* monolayer α-In2Se3 (octahedral In down) on Ta(110): r2SCAN+rVV10 with HSE06 band edges (remark: the sheet didn't stay whole; this method failed a lab check: a barrier's change between two contacts, against spectra) Schottky barrier to the conduction band 0.562 eV, Schottky barrier to the valence band 0.976 eV
* a-Sn0.8Ga0.2O1.9/GaN: r2SCAN with hybrid band edges (remark: a learned potential made the glass) VBO (GaN relative to Sn0.8Ga0.2O1.9) 1.03 eV
* HfIr3(100)/Ba3GeO(010): r2SCAN+rVV10 (remark: this method failed a lab check: work of separation) W_sep 1.74 J m-2
* Pm-3m RuAl(110) on Pm-3m Ti3AlN(110), fit 3: r2SCAN+rVV10 W_sep 4.90 J m-2, closest atomic contact across the interface 2.45 Å, work function difference (RuAl minus Ti3AlN) 1.38 eV